{"formula": "Sc in place of one Co atom 0.1 Å below the Co/Si-terminated CoSi(100) surface", "case": "Sc relaxes off the site", "xc": "RPBE on rescaled rev-vdW-DF2 geometries", "remark": "the same calculation in rev-vdW-DF2 missed its lab check on pure metals", "E_segr from a like site at 4.3 Å depth to this site (negative if exothermic) [eV]": -2.35}
{"formula": "substitutional In replacing one N atom at a depth of 0.8 Å beneath the N-terminated ε-TaN(10-11) surface", "case": "In relaxes off the site", "xc": "RPBE on rescaled rev-vdW-DF2 geometries", "remark": "the same calculation in rev-vdW-DF2 missed its lab check on pure metals; reference state: metastable, as a structure with a displaced host atom lies over 1 eV lower", "E_segr from a like site at 4.8 Å depth to this site (negative if exothermic) [eV]": -9.01}
{"formula": "SiC", "sg": "F-43m", "case": "O_Si at the (111) intrinsic stacking fault, charge 0", "xc": "HSE06 on r2SCAN geometries (VASP)", "remark": "not checked against measurements", "segregation energy at the site closest to the fault plane (negative = bound) [eV]": -0.018}
{"formula": "Zr in place of one Si atom 2.1 Å below the Sc-terminated ScSi(010) surface", "case": "axes c < a < b, Zr relaxes off the site", "xc": "BEEF-vdW on rescaled rev-vdW-DF2 geometries", "remark": "the same calculation in rev-vdW-DF2 missed its lab check on pure metals; a host atom moved far off its site; reference state: run without spin, though it may be magnetic", "E_segr from a like site at 5.4 Å depth to this site (negative if exothermic) [eV]": -0.69}
{"formula": "Si-terminated IrSi(011) surface with one Si atom at 2.7 Å depth replaced by Pd", "case": "axes b < a < c", "xc": "r2SCAN+rVV10 on rescaled rev-vdW-DF2 geometries", "remark": "the same calculation in rev-vdW-DF2 missed its lab check on pure metals; reference state: a whole plane shifted sideways, so it may depend on the slab's size", "E_segr from a like site at 4.5 Å depth to this site (negative if exothermic) [eV]": 0.04}
{"formula": "Ga_Ni defect 1.4 Å beneath the Al-terminated (100) surface of NiAl", "xc": "BEEF-vdW on rescaled rev-vdW-DF2 geometries", "remark": "the same calculation in rev-vdW-DF2 missed its lab check on pure metals; run without spin, though it may be magnetic; metastable, as the impurity lies over 1 eV lower away from the site; reference state: run without spin, though it may be magnetic", "E_segr from a like site at 4.3 Å depth to this site (negative if exothermic) [eV]": -0.17}
{"formula": "Ti", "sg": "P63/mmc", "case": "Mn on Ti's site at the top of the slip by 1/3[-12-10] on (10-10)", "xc": "PBEsol on r2SCAN geometries", "remark": "not checked against measurements; this method finds another magnetic state", "segregation energy at the site closest to the fault plane (negative = bound) [eV]": 0.083, "E_seg at the most stable site near the fault, negative for binding [eV]": -0.116}
{"formula": "ZrN", "sg": "Fm-3m", "case": "Nb_Zr at the (111) CTB with a cation twin plane", "xc": "PBEsol on r2SCAN geometries", "remark": "not checked against measurements; the reference site may not be converged", "segregation energy at the site closest to the fault plane (negative = bound) [eV]": -0.081}